DFT results

Q: What does PBE give for ordered Ga0.6Al0.4As0.4P0.6 (space group Cm) (remark: doubtful: the cell isn't fully relaxed)?
A: The harmonic average of the effective mass of holes over crystal directions is 0.205 m_e and the mixing enthalpy with respect to Cm Ga3Al2P5 and Cm Ga3Al2As5 is 12.27 meV per atom.

Task: estimate the PBEsol result for ScAlIn2O6 (space group R3) (remark: doubtful).
Answer: harmonic average of the effective mass of holes over crystal directions 2.433 m_e

Q: What does vdW-DF2 give for ordered Mg0.25Zn0.75Sn0.5Si0.5N2 (space group C2)?
A: The harmonic average of the effective mass of holes over crystal directions is 1.229 m_e.

Task: estimate the PBEsol result for Cs2AgBiI5Br (space group I4mm).
Answer: harmonic average of the effective mass of holes over crystal directions 0.312 m_e, arithmetic mean of the Voigt and Reuss shear moduli 8.65 GPa, aggregate Young's modulus Y (VRH) 23.05 GPa, maximum phonon frequency at Γ (simulation cell) 141.7 cm⁻¹, Poisson's ratio (Voigt–Reuss–Hill average) 0.333 and speed of sound (longitudinal, polycrystalline) 2.571 km/s

Q: What does PBEsol give for SrMgSe2 (space group P4/mmm)?
A: The harmonic average of the effective mass of holes over crystal directions is 0.297 m_e, the arithmetic mean of the Voigt and Reuss shear moduli is 32.13 GPa, the aggregate Young's modulus Y (VRH) is 79.87 GPa, the elastic constant C11 is 93.19 GPa and the elastic constant C12 is 41.58 GPa.

Task: estimate the PBE result for ordered Ba0.5Sr0.5HfO3 (space group Cmmm).
Answer: harmonic average of the effective mass of holes over crystal directions 1.264 m_e

Task: estimate the LDA result for SiSe2 (space group Fdd2).
Answer: harmonic average of the effective mass of holes over crystal directions 1.842 m_e

Q: What does PBEsol give for ordered Sn0.25Si0.75C (space group P-43m)?
A: The harmonic average of the effective mass of holes over crystal directions is 0.592 m_e, the arithmetic mean of the Voigt and Reuss shear moduli is 147.7 GPa, the aggregate Young's modulus Y (VRH) is 354.2 GPa, the maximum phonon frequency at Γ (simulation cell) is 781.9 cm⁻¹, the mixing enthalpy with respect to F-43m SiC and F-43m SnC is 87.70 meV per atom and the Poisson's ratio (Voigt–Reuss–Hill average) is 0.199.

Q: What does PBEsol give for Y3NbO7 (space group Cmcm)?
A: The harmonic average of the effective mass of holes over crystal directions is 2.067 m_e.

Q: What does PBE+D3 give for ordered AlP0.2As0.8 (space group R3m)?
A: The harmonic average of the effective mass of holes over crystal directions is 0.256 m_e.

Q: What does PBE give for ordered Sc0.4In0.4Al0.2N (space group C2/m) (remark: doubtful)?
A: The harmonic average of the effective mass of holes over crystal directions is 0.732 m_e.

Q: What does PBE give for ordered Sn0.5Ge0.5Se0.5Te0.5 (space group R3m) (remark: doubtful: the gap is so narrow that the bands may be inverted)?
A: The harmonic average of the effective mass of holes over crystal directions is 0.179 m_e.

Q: What does LDA give for an atomically thin sheet of 3R-MoS2 (4 layers)?
A: The harmonic average of the effective mass of holes over crystal directions is 0.658 m_e.

Q: What does PBE give for CdHgZnS3 (space group P3m1)?
A: The harmonic average of the effective mass of holes over crystal directions is 0.197 m_e, the arithmetic mean of the Voigt and Reuss shear moduli is 19.53 GPa, the aggregate Young's modulus Y (VRH) is 52.51 GPa, the elastic constant C11 is 84.12 GPa and the elastic constant C12 is 41.21 GPa.

Q: What does PBE+D3(BJ) give for ordered InTe0.25Se0.5S0.25 (space group Pm)?
A: The harmonic average of the effective mass of holes over crystal directions is 0.187 m_e, the arithmetic mean of the Voigt and Reuss shear moduli is 14.49 GPa, the aggregate Young's modulus Y (VRH) is 36.53 GPa, the maximum phonon frequency at Γ (simulation cell) is 262.4 cm⁻¹, the mixing enthalpy with respect to Pm In4Se3S and Pm In4Te3S is 8.016 meV per atom and the Poisson's ratio (Voigt–Reuss–Hill average) is 0.261.

Task: estimate the PBEsol result for ordered Ba0.5Sr0.5O2 (space group Pmn2_1).
Answer: harmonic average of the effective mass of holes over crystal directions 2.250 m_e

Task: estimate the PBE+D3(BJ) result for ordered WS1.5Te0.5 (space group Pmn2_1).
Answer: harmonic average of the effective mass of holes over crystal directions 0.826 m_e, arithmetic mean of the Voigt and Reuss shear moduli 45.40 GPa, aggregate Young's modulus Y (VRH) 108.5 GPa and Poisson's ratio (Voigt–Reuss–Hill average) 0.195

Q: What does r²SCAN+D3(BJ) give for an atomically thin sheet of PAsO4 (space group Pnma) (1 layer) (remark: doubtful)?
A: The harmonic average of the effective mass of holes over crystal directions is 4.776 m_e.

Q: What does LDA give for Al12As9SbP2 (space group Pm)?
A: The harmonic average of the effective mass of holes over crystal directions is 0.246 m_e.

Q: What does PBE give for KMg2Zn2AsO3 (space group Amm2) (remark: doubtful)?
A: The harmonic average of the effective mass of holes over crystal directions is 0.530 m_e.

Task: estimate the PBEsol result for ordered Sn0.25Ge0.25Si0.5O2 (space group P1) (remark: doubtful).
Answer: harmonic average of the effective mass of holes over crystal directions 3.195 m_e

Q: What does LDA give for ordered Na0.5Li0.5GaTe2 (space group I-4)?
A: The harmonic average of the effective mass of holes over crystal directions is 0.360 m_e.

Q: What does PBEsol give for ordered ZnSe0.2Te0.8 (space group R3m)?
A: The harmonic average of the effective mass of holes over crystal directions is 0.190 m_e, the arithmetic mean of the Voigt and Reuss shear moduli is 24.56 GPa, the aggregate Young's modulus Y (VRH) is 63.77 GPa, the elastic constant C11 is 90.60 GPa and the elastic constant C12 is 35.88 GPa.

Task: estimate the rev-vdW-DF2 result for ordered W0.5Mo0.5Te2 (space group Pmma) (remark: doubtful).
Answer: harmonic average of the effective mass of holes over crystal directions 1.552 m_e